Simulation summary

clean C54-TiSi2(001) surface, bis(ethylbenzene)molybdenum adsorbed, 1.57 nm² periodic slab model by transition-state theory on optB88-vdW//r²SCAN+rVV10 (remark: not checked against measurements; a structure isn't fully relaxed; the adsorbed molecule has a nearly broken bond; the slab has a lower form) → Arrhenius activation energy of molecular desorption at 250 °C 2.67 eV, log10(k_des/s⁻¹) for molecular desorption at 150 °C -12.0, log10(k_des/s⁻¹) for molecular desorption at 250 °C -5.9, log10(k_des/s⁻¹) for molecular desorption at 350 °C -1.8, log10(k_des/s⁻¹) for molecular desorption at 450 °C 1.1
Si(110), with one H on each top Si atom, tetrakis(ethylmethylamido)hafnium adsorbed, 1.25 nm² cell by transition-state theory on r²SCAN+rVV10 (remark: not checked against measurements; crowded by its periodic images) → Arrhenius activation energy of molecular desorption at 250 °C 0.62 eV, log10(ν_des / s⁻¹) for desorption of the intact molecule at 250 °C 18.9, log10(k_des/s⁻¹) for molecular desorption at 150 °C 11.5, log10(k_des/s⁻¹) for molecular desorption at 250 °C 13.0
pristine TiN(100), reaction WCl5 → WCl4* + Cl* at a full inhibitor layer of bis(dimethylamino)dimethylsilane (bound by SiMe2(NMe2)2 → SiC4H12N* + C2H6N*; 1.1 per nm²), 1.78 nm² periodic slab model by optB88-vdW//r²SCAN+rVV10 (remark: not checked against measurements; its electronic state is in doubt) → final-state energy with products adsorbed, relative to reactants at infinite separation -2.12 eV
bare W(110) slab, reaction [C4H9S]* + HfI4 → I* + [C4H9S]HfI3 at a full inhibitor layer of butanethiol (bound by BuSH → C4H9S* + ½ H2; 6.1 per nm²), less one molecule per cell,, 1.48 nm² periodic slab model by r²SCAN+rVV10 (remark: not checked against measurements; the reference layer relaxed to a lower form) → final-state energy with products adsorbed, relative to reactants at infinite separation -0.26 eV, E(separated products) − E(separated reactants) 1.04 eV